compound  symmetry  method  result
VCa2O3  No. 71  r2SCAN+D3(BJ)  calculated E_gap 2.19 eV
AuPt3Mg4Sb4  No. 215  PBEsol  bulk modulus 95 GPa